{"formula": "Rb₆Cu₃MnTa₂Se₄S₈ (113)", "sg": "Fddd, #70", "xc": "DFT-r2SCAN", "surface energy [J/m^2]": 0.21}
{"formula": "Lu₃SeS (001)", "sg": "P4/nmm, #129", "xc": "r²SCAN+D4", "surface energy [J/m^2]": 0.38}